Al₄Ni₃ in C2/m, #12, (001) facet, 9.1 Å film | PBEsol | density of states within about 0.2 eV of the Fermi level: 0.567 states/eV per atom
Sr2TiNbO6 in Fm-3m | PBE | density of states within about 0.4 eV of the Fermi level: 0.205 states/eV per atom
NaCl-type BrLi, Te at the Br position (Te(Br)), 1 in 16 | PBEsol | substitution energy: 3.49 eV
BiSbTe₃, neutral Bi vacancy (V(Bi)) in a sheet, 20-atom cell, from the pure elements | PBEsol | formation energy: 2.08 eV
alpha-cristobalite-like CO₂ in P4₁2₁2, #92, (001) facet, 4.2 Å film | r²SCAN+D3(BJ) | ionization potential: 9.41 eV
HfN₃TiZr in C2, #5 | PBEsol | volume: 10.9 Å³/atom
S₇SeV₂W₂ in Pm, #6, Cl at the S position (Cl(S)) (site 4 of 7), 7.14% Cl | PBE+D3(BJ) (remark: doubtful) | density of states within about 0.4 eV of the Fermi level: 0.369 states/eV per atom
IrLaSi₃ in I4mm, #107, (100) facet, 4.3 Å film | PBE | surface energy: 1.30 J/m2
Fe2CoPd in P4/mmm | PBEsol | density of states within about 0.4 eV of the Fermi level: 0.854 states/eV per atom | spin polarisation near the Fermi level: -60.96 % | largest spin moment on one atom: 2.864 μB
GeO₄Si in Pc, #7 | PBE0@PBE | computed band gap: 6.89 eV
Sb4Se3Te3 in C2/m, (010) surface, 4.1 Å film | PBE | computed smallest direct gap: 1.351 eV
B2 AgSc in Pm3̄m, #221, Ta at the Sc position (Ta(Sc)), 1 in 16 | r2SCAN | density of states within about 0.4 eV of the Fermi level: 0.885 states/eV per atom
dhcp Co, substitutional Fe (Fe(Co)) (site 2 of 2), 25% Fe | PBE | lattice constant a: 2.502 Å | lattice constant c: 8.165 Å | mean distance from the doped site to its 12 nearest neighbours: 2.518 Å | change in volume per atom: 2.080 %
Al₆GaO₁₂V in R3, #146 | SevenNet-l3i5 (machine-learned potential) | shear modulus (Hill average): 111.6 GPa | Young's modulus (Hill average): 287.6 GPa | highest zone-centre vibration of the computed cell: 744.2 cm⁻¹ | energy of mixing from Al3GaO6 and Al3VO6 in the R-3 structure: 6.316 meV/atom | Poisson's ratio (Hill average): 0.288 | longitudinal speed of sound in a polycrystal: 9.351 km/s
ClHLi₂ in R3̄m, #166 | PBEsol | computed smallest direct gap: 3.889 eV
Al2SeS in R3m, neutral Al vacancy (next to 1 Al and 3 Se), 28-atom cell, from the pure elements | LDA (remark: doubtful: it includes the strain energy of another functional's geometry) | formation energy: 2.78 eV
KO₂Sc in R3̄m, #166, (112̄0) facet, 9.6 Å film | PBEsol | ionization potential: 3.81 eV
La₂LuO₆Y in P3m1, #156 | PBE | shear modulus (Hill average): 25.36 GPa | Young's modulus (Hill average): 71.11 GPa | elastic constant C11: 205.5 GPa | elastic constant C12: 135.2 GPa | elastic constant C13: 78.40 GPa
Bi2Sb2S3Te3 in Cm, sheet, 1 layer | HSE06@PBE | computed smallest direct gap: 1.420 eV
Ge₄STe₃ in Pm, #6, neutral Ge vacancy (V(Ge)) (next to 1 S and 5 Te), 32-atom cell | r2SCAN | mean outward shift of the defect site's first shell of neighbours: 0.023 Å | largest shift of a host atom: 0.269 Å
bulk Janus 3R-MoSSe, sheet, 4 layers | PBE+D3(BJ) (remark: doubtful) | work function: 5.72 eV
half-Heusler LiZnAs in F-43m | SCAN | volume: 17.0 Å³/atom
C₃Ge₃Si₄Sn₂ in Pmm2, #25, Al at the Si position (Al(Si)) (next to 4 Ge), 1 in 8 | LDA | density of states within about 0.4 eV of the Fermi level: 0.117 states/eV per atom
AlIn₂O₆Sc in R3, #146 | MACE-MPA-0+D3(BJ) (machine-learned potential) | bulk modulus: 176 GPa
AsGa₃NP in P3m1, #156 | LDA | lattice constant a: 3.654 Å | lattice constant c: 9.051 Å
Mo₂SSe₃ in Imm2, #44, neutral Mo vacancy (V(Mo)) (next to 4 S and 2 Se), 24-atom cell | LDA (remark: doubtful: the moment doesn't fit the electron count, so bands are partly filled on this k-mesh) | net spin moment of the cell: 1.3 μB | largest spin moment on one atom: 0.251 μB
HfN₄Zr₃ in Cmmm, #65, P at the N position (P(N)) (next to 2 Hf and 4 Zr), 25% P | PBEsol | density of states within about 0.4 eV of the Fermi level: 0.318 states/eV per atom
AlBiGaInSb₄ in I4̄, #82, (100) facet, 6.4 Å film | HSE03 | ionization potential: 5.04 eV
rock-salt CdSe, (001) facet, 11.5 Å film | PBEsol+D3(BJ) (remark: doubtful) | density of states within about 0.2 eV of the Fermi level: 0.185 states/eV per atom
Ga₂NP in R3m, #160, (112̄0) facet, 3.6 Å film | PBEsol | electron affinity: 3.47 eV
PY in I4/mmm, #139 | LDA | density of states within about 0.4 eV of the Fermi level: 0.134 states/eV per atom
Cd₂HgSe₄Zn in P1, #1, Ag at the Hg position (Ag(Hg)), 1 in 4 | r2SCAN (remark: doubtful: it includes the strain energy of another functional's geometry) | substitution energy: 0.91 eV